DFT results

r2SCAN meta-GGA predicts that KScO2 (R-3m) has a density of 3.53 g/cm³, an energy above competing phases of -108 meV/atom and a cohesive energy of 5.66 eV/atom. When it is measured, the density is 3.46 g/cm³ (α-NaFeO2 type, powder).